Formula; Space group; Functional; Calculated band gap [eV]
HfCu2 intermetallic; P6/mmm, No. 191; N12; 0.00